Compound & System & Functional & Remark & Result \\
\hline
interstitial O in amorphous Ga-Zn oxide (Ga:Zn = 2:1) & at a site where it rests at charge 0 as a peroxide ion, with O bonded to Ga at 1.89 Å, Zn at 2.22 Å, and O bonded to Ga at 1.86 Å, Zn at 2.05 Å & HISS & a learned potential made the glass; not checked against measurements, and a related check on crystals missed; a single hole may be bound too weakly; one site in one model & (-/0) level's depth below the conduction band minimum 1.59 eV; (2-/-) level's depth below the conduction band minimum 2.43 eV; (-/0) level relative to the valence band maximum 2.68 eV; (2-/-) level relative to the valence band maximum 1.84 eV \\
interstitial oxygen in amorphous gallium zinc oxide (Ga:Zn = 1:5) & where, in charge state 0, a peroxide bond joins an O lying 1.93 and 1.95 Å from two Zn atoms to an O lying 1.95 Å from Zn and 1.98 Å from Ga & DD-PBE0 & a learned potential made the glass; not checked against measurements, and a related check on crystals missed; a single hole may be bound too weakly; one site in one model & (-/0) level's depth below the conduction band minimum 0.85 eV; (2-/-) level's depth below the conduction band minimum 2.14 eV; (-/0) level relative to the valence band maximum 2.73 eV; (2-/-) level relative to the valence band maximum 1.45 eV \\
O$_2$ molecule at an interstitial site in amorphous InGaZnO with an In:Ga:Zn ratio of 3:1:1 & site by a void, relaxed structure for q = 0: triplet O$_2$, zero metal coordination on each O & r2SCAN & a learned potential made the glass; not checked against measurements, and a related check on crystals missed; one site in one model & (2-/0) level's depth below the conduction band minimum 0.17 eV; (-/0) level's depth below the conduction band minimum 0.39 eV; (2-/-) level's depth below the conduction band minimum -0.04 eV \\
O$_2$ interstitial in amorphous In-Zn oxide with a cation ratio of In:Zn = 5:1 & site by a void, relaxed structure for q = 0: triplet O$_2$, zero metal coordination on each O & HSE06 (relaxed in HSE06) & a learned potential made the glass; not checked against measurements, and a related check on crystals missed; one site in one model & (-/0) level's depth below the conduction band minimum 0.04 eV \\